Simulation summary

V2W10N13 (P4/mbm), neutral N vacancy / r2SCAN / vacancy-induced Δμ_tot 0.01 μB
Y₄N₃F₃ (I2₁3), V_N⁰ / r2SCAN / vacancy-induced Δμ_tot 1 μB
DyRuB2 (Pnma), neutral Dy vacancy / PBEsol (remark: 4f moments left out) / vacancy-induced Δμ_tot 0.00 μB
sarcopside-type Ni₃(PO₄)₂, V_O⁰ / r2SCAN+U / vacancy-induced Δμ_tot 0.00 μB
AgGaO2 (Pna21), neutral O vacancy / r2SCAN / vacancy-induced Δμ_tot 0.00 μB
Hf3AlC2 MAX phase (P63/mmc), neutral Al vacancy / r2SCAN / vacancy-induced Δμ_tot 0.00 μB
delafossite LuAgO₂, V_O⁰ / r2SCAN / vacancy-induced Δμ_tot 0.00 μB
Mg₁₂Pt₈Zn₅ (R3m), V_Pt⁰ / r2SCAN / vacancy-induced Δμ_tot 0.00 μB